Computed values

Compound  System  Method  Remark  ΔE_seg from atomic layer 7 to atomic layer 1 (top layer = 1), negative if favourable [eV]  Segregation energy from the seventh atomic layer to the third atomic layer (negative if favourable) [eV]  E_seg (layer 7 → layer 5), negative if favorable [eV]
clean (2×4)-reconstructed (001) surface of InP with mixed dimers  neutral Se atom on P's site, 2.77 nm² surface cell  RPBE//r2SCAN+rVV10  r2SCAN+rVV10 missed its lab check; the reference's carrier lies at the surface, so it depends on that one's depth  -0.60  -0.40  -0.08